{"compound": "CaCu5-type YCu5", "system": "-1.5% biaxial strain parallel to (0001)", "method": "LDA", "E(ε) − E(0) [meV/atom]": 4.204, "avg. in-plane stress (+ = tension) [GPa]": -3.243}
{"compound": "BiSb", "space_group": "R3m", "system": "+3% biaxial strain in the (11-20) plane", "method": "PBE", "remark": "doubtful", "E(ε) − E(0) [meV/atom]": 10.76}
{"compound": "cubic perovskite barium zirconate", "system": "+0.75% biaxial strain parallel to (001)", "method": "LDA", "E(ε) − E(0) [meV/atom]": 1.761, "avg. in-plane stress (+ = tension) [GPa]": 2.821}
{"compound": "ScInGa2O6", "space_group": "P-3m1", "system": "+1.5% shear strain between [0001] and [1-100]", "method": "SevenNet-0 (machine-learned potential)", "E(ε) − E(0) [meV/atom]": 0.712, "shear stress [GPa]": 1.302}
{"compound": "KAuO2 (potassium aurate)", "space_group": "#63", "system": "under uniaxial strain of -1% in the [001] direction", "method": "MACE-MPA-0 (machine-learned potential)", "E(ε) − E(0) [meV/atom]": 0.865, "uniaxial stress σ (positive in tension) [GPa]": -1.310}
{"compound": "NbMoN2", "space_group": "#164", "system": "under uniaxial strain of -1% in the [0001] direction", "method": "PET-OMat-S (machine-learned potential)", "E(ε) − E(0) [meV/atom]": 1.804, "uniaxial stress σ (positive in tension) [GPa]": -5.492}
{"compound": "LiLa2RuO6", "space_group": "P21/c", "system": "-0.75% biaxial strain in the (010) plane", "method": "PET-OMat-S (machine-learned potential)", "E(ε) − E(0) [meV/atom]": 0.748, "avg. in-plane stress (+ = tension) [GPa]": -1.272}
{"compound": "SiO2 (silica)", "space_group": "#46", "system": "+1% biaxial strain parallel to (001)", "method": "non-SCC DFTB (tight binding)", "E(ε) − E(0) [meV/atom]": 1.446, "avg. in-plane stress (+ = tension) [GPa]": 1.380}